At the r2SCAN+rVV10 level, K3BrCl2 (P-3m1) shows a m*_DOS (electrons) of 0.42 mₑ, an electron effective density of states (Nc) at 300 K of 6.9e+18 cm^-3, a gap to the next-higher conduction band of 1.35 eV, an effective mass of a hole (m*h) of 4.4 mₑ, a hole density-of-states effective mass of 7.3 mₑ and a Nv at 300 K of 4.9e+20 cm^-3. According to r2SCAN+U, triclinic CrTi(PO4)2 (P1) has a m*_DOS (electrons) of 14 mₑ, an electron effective density of states (Nc) at 300 K of 1.3e+21 cm^-3, an E(next same-spin CB) − E(lowest CB) of 0.10 eV, a hole density-of-states effective mass of 16 mₑ, a Nv at 300 K of 1.6e+21 cm^-3 and a separation of the two highest valence bands in the VBM spin channel of 0.13 eV. According to r2SCAN+U, monoclinic Fe3O4F2 (C2/m) has a m*_DOS (electrons) of 1.1 mₑ, an electron effective density of states (Nc) at 300 K of 3.1e+19 cm^-3, an E(next same-spin CB) − E(lowest CB) of 1.27 eV, an energy of the opposite-spin conduction band minimum above the CBM of 0.05 eV, an effective mass of a hole (m*h) of 1.2 mₑ and a hole density-of-states effective mass of 1.7 mₑ. According to r2SCAN, monoclinic BaMnGe2S6 (C2/c) has a m*_DOS (electrons) of 1.6 mₑ, an electron effective density of states (Nc) at 300 K of 5e+19 cm^-3, an E(next same-spin CB) − E(lowest CB) of 0.00 eV, an effective mass of a hole (m*h) of 2.9 mₑ, a hole density-of-states effective mass of 2.6 mₑ and a Nv at 300 K of 1e+20 cm^-3. At the r2SCAN level, orthorhombic Pa2VO6 (Pnnm) shows a m*_DOS (electrons) of 14 mₑ, an electron effective density of states (Nc) at 300 K of 1.4e+21 cm^-3, an E(next same-spin CB) − E(lowest CB) of 0.00 eV, an energy of the opposite-spin conduction band minimum above the CBM of 0.04 eV, an effective mass of a hole (m*h) of 12 mₑ and a hole density-of-states effective mass of 8.7 mₑ. According to r2SCAN+rVV10, Pa(PO4)F2 (Pmmn) has a m*_DOS (electrons) of 36 mₑ, an electron effective density of states (Nc) at 300 K of 5.3e+21 cm^-3, a gap to the next-higher conduction band of 0.00 eV, an effective mass of a hole (m*h) of 6.4 mₑ, an effective hole mass in the layer plane of 5.2 mₑ and a hole density-of-states effective mass of 15 mₑ. At the r2SCAN level, tetragonal Rb2NaMg2H7 (I4/mmm) shows a m*_DOS (electrons) of 2.3 mₑ, an electron effective density of states (Nc) at 300 K of 8.6e+19 cm^-3, a gap to the next-higher conduction band of 0.37 eV, an effective mass of a hole (m*h) of 1.3 mₑ, a hole density-of-states effective mass of 2.5 mₑ and a Nv at 300 K of 9.9e+19 cm^-3. At the r2SCAN+rVV10 level, Sr3LaP3 (P213) shows a m*_DOS (electrons) of 1.8 mₑ, an electron effective density of states (Nc) at 300 K of 6.3e+19 cm^-3, a gap to the next-higher conduction band of 0.00 eV, an effective mass of a hole (m*h) of 0.53 mₑ, a hole density-of-states effective mass of 1.0 mₑ and a Nv at 300 K of 2.5e+19 cm^-3.